[r²SCAN ΔSCF on r²SCAN+rVV10 geometries] adsorbate-free Rh(111), surface Rh atom (bonded to 9 Rh, and to Cl and W of the adsorbate; 0.2 Å above the adsorbate-free surface's top heavy atom; one of 2 alike) beside intact adsorbed WCl5, coverage 1.01 per nm² (remark: its lab check passed, but had no case like this; includes a rearrangement of the slab; may be in another magnetic state; at best metastable, as a reacted form is lower): Rh 3d5/2 binding energy (referenced to the Fermi level, calibrated to one measured line) = 306.89 eV, XPS chemical shift of Rh 3d5/2 from the substrate component = -0.33 eV, Rh 3d5/2 BE shift from the substrate line (initial-state part only) = -0.23 eV, final-state term of ΔE_B(Rh 3d5/2) relative to the substrate peak = -0.10 eV